Computed values

HISS run on trigonal NaFeO6I (No. 149), (11-20) face, thickness t = 7.5 Å finished: largest spin moment on one atom = 4.217 μB
r²SCAN+SOC run on hexagonal Sc2TeSe (No. 194), sulfur-on-tellurium substitution, site fraction 1/8 (remark: doubtful: it includes the strain energy of another functional's geometry) finished: substitution energy = -0.97 eV
r²SCAN+rVV10 run on MnSnS4 (P2/m), sheet, 1 layer finished: electron affinity = 6.22 eV
DFT (PBEsol) run on Ba7BiSb2O2 (I4/mmm), neutral Sb vacancy, 24-atom cell (remark: doubtful) finished: density of states within about 0.4 eV of the Fermi level = 0.620 states/eV per atom
r²SCAN+rVV10 run on trigonal Li2ReBr6 (No. 162) (remark: not the ground state) finished: energy of formation = -1.23 eV per atom
HSE06 hybrid DFT run on cubic Cs2PoBr6 (No. 225) finished: calculated widest gap near the Fermi level = 3.336 eV, calculated gap between filled and empty levels = 3.336 eV
DFT-LDA run on VS2N3Cl2 (P-1), neutral N vacancy (next to 1 S and 1 V), 32-atom cell finished: net spin moment of the cell = 1 μB, largest spin moment on one atom = 0.698 μB
DFT (PBEsol) run on orthorhombic cobalt diselenide, (010) face, thickness t = 8.6 Å finished: density of states within about 0.2 eV of the Fermi level = 0.663 states/eV per atom
PET-OMAD-S (machine-learned potential) run on tetragonal SrZn2Al2 (No. 139) finished: energy of formation = -0.29 eV per atom
DFT-LDA run on triclinic In4Ga3As7 (No. 1) finished: calculated gap between filled and empty levels = 0.083 eV
PET-OMat-S (machine-learned potential) run on tetragonal RuCo4InGa2 (No. 139) finished: bulk modulus = 161 GPa
r2SCAN meta-GGA run on monoclinic Mg2CdZnSe4 (No. 8), (010) face, thickness t = 6.3 Å finished: ionization potential = 6.21 eV
DFT-LDA run on trigonal Hf2TaS4Se2 (No. 164), antimony-on-sulfur substitution (site 2 of 2), site fraction 1/16 (remark: doubtful: it includes the strain energy of another functional's geometry) finished: substitution energy = 3.25 eV
mBEEF run on ZrNi2Si2 (I4/mmm), Mn substituting for Ni, 1 in 10 (remark: doubtful: it includes the strain energy of another functional's geometry) finished: substitution energy = 1.09 eV
r2SCAN meta-GGA run on orthorhombic MgZnS2 (No. 31), cadmium-on-zinc substitution, site fraction 1/16 finished: lattice constant a = 3.920 Å, lattice constant b = 6.827 Å, lattice constant c = 6.364 Å, mean distance from the doped site to its 4 nearest neighbours = 2.523 Å, change in volume per atom = 0.904 %
HSE06+D3(BJ) run on TaW2S3Se3 (Cm), sheet, 2 layers finished: density of states within about 0.2 eV of the Fermi level = 0.241 states/eV per atom
r2SCAN meta-GGA run on orthorhombic In6AsSb5 (No. 38) finished: calculated band gap = 0.00 eV
LAK run on orthorhombic chromium disilicide (CrSi2) (No. 70), (010) face, thickness t = 9.5 Å (remark: doubtful) finished: work function = 4.59 eV [expt.: CrSi2 (P6222): work function 3.9 eV (approximate mid-value of reported values)]
SevenNet-l3i5 (machine-learned potential) run on tetragonal Ti4Fe5Al (No. 123) finished: energy of formation = -0.50 eV per atom
r2SCAN meta-GGA run on Mn6CoPt (P4/mmm), neutral Pt-on-Co antisite, 32-atom cell, from the pure elements (remark: doubtful: it includes the strain energy of another functional's geometry) finished: defect formation energy = -6.07 eV
DFT (PBEsol) run on monoclinic Hf2Nb3TiC6 (No. 12), (100) face, thickness t = 9.5 Å (remark: doubtful) finished: density of states within about 0.2 eV of the Fermi level = 0.411 states/eV per atom
HSE06+D3(BJ) run on WSnS4 (P-3m1), Se substituting for S (site 3 of 4), 1 in 24 finished: calculated widest gap near the Fermi level = 0.357 eV, calculated gap between filled and empty levels = 0.357 eV
DFT (PBEsol) run on rhombohedral InAl3P2Sb2 (No. 160), (11-20) face, thickness t = 10.5 Å finished: electron affinity = 4.43 eV
HSE06+D3 run on rhombohedral gallium(II) sulfide (GaS) (No. 166), lead-on-sulfur substitution, site fraction 1/14 finished: lattice constant a = 3.674 Å, lattice constant c = 23.17 Å, mean distance from the doped site to its 3 nearest neighbours = 2.576 Å, change in volume per atom = 2.638 %
r2SCAN meta-GGA run on monoclinic Ta6W5Al (No. 12) finished: lattice constant a = 7.892 Å, lattice constant b = 13.74 Å, lattice constant c = 4.550 Å
r2SCAN meta-GGA run on tetragonal HfUN2 (No. 123) finished: transverse speed of sound in a polycrystal = 3.108 km/s, elastic Debye temperature = 439.6 K
r2SCAN meta-GGA run on rhombohedral In4Al3PAs6 (No. 160), neutral indium self-interstitial, calculated in a cell of 42 atoms finished: calculated gap between filled and empty levels = 0.000 eV
HSE06 hybrid DFT run on orthorhombic Ta3W13 (No. 38), hafnium-on-tantalum substitution (next to 2 Ta and 6 W), site fraction 1/6 finished: density of states within about 0.4 eV of the Fermi level = 0.313 states/eV per atom
HSE06 hybrid DFT run on BaSr2Au6, (10-10) film, about 7 Å thick ({11-20} on the underlying hexagonal axes), with Ag for the outermost Au finished: density of states within about 0.2 eV of the Fermi level = 0.251 states/eV per atom
DFT (PBEsol) run on cubic Ba4Sr4CuAg3Sb4 (No. 215) finished: energy of formation = -0.65 eV per atom
PET-OMat-S (machine-learned potential) run on tetragonal Ta4FeZn (No. 124) finished: volume = 16.4 Å³ per atom
rMS-RPBEl run on rhombohedral LaTlSSe (No. 160), (11-20) face, thickness t = 10.7 Å finished: electron affinity = 2.30 eV